First-principles data

- Ti3AlC (Pm-3m), (100)-oriented surface: DFT (r2SCAN) surface energy per unit area 2.07 J/m²
- Zn16Ti7SiO32 (C2/m), (11-1)-oriented surface: DFT (r2SCAN) surface energy per unit area 1.21 J/m²
- Sc5As4Te (Immm), (010)-oriented surface: DFT (LDA) surface energy per unit area 0.72 J/m²
- Be8Cd8Sn16SbP31 (P1), (101)-oriented surface: DFT (r2SCAN) surface energy per unit area 0.81 J/m²
- ordered Cd0.75Zn0.25O (Pmn2_1), (110)-oriented surface: DFT (r2SCAN) surface energy per unit area 0.98 J/m²
- Ni3Si4 (Pnma), (011) surface, no spin: DFT (r2SCAN) surface energy per unit area 1.25 J/m²
- Ba3Nb2O7 (I4/mmm), (001) surface: DFT (r2SCAN) surface energy per unit area 0.51 J/m²
- Tl8Ti8W7SeO40F8 (C2), (111)-oriented surface: DFT (r2SCAN) surface energy per unit area 0.62 J/m²
- Sr16CrSi7O32 (P1), (010)-oriented surface: DFT (r2SCAN) surface energy per unit area 0.85 J/m²
- Cu2CdGeTe2Se2 (Fmm2), (001)-oriented surface: r2SCAN+rVV10 surface energy per unit area 0.45 J/m²
- Y2Hf2N3 (R-3m), (01-18)-oriented surface: r2SCAN+rVV10 surface energy per unit area 1.45 J/m²
- Ti3Se4 (P6_3/m), (11-20)-oriented surface: DFT (r2SCAN) surface energy per unit area 0.56 J/m²
- MgPtAl2 (Cmcm), (170)-oriented surface: DFT (r2SCAN) surface energy per unit area 1.23 J/m²
- LiMg24Ni7O32 (P4/mmm), (001)-oriented surface: DFT (r2SCAN) (remark: may be polar) surface energy per unit area 1.14 J/m²
- La7Ru3 (Pnma), (011)-oriented surface: r2SCAN+rVV10 surface energy per unit area 0.94 J/m²
- La2Au (Pnma), (012)-oriented surface: DFT (r2SCAN) surface energy per unit area 0.92 J/m²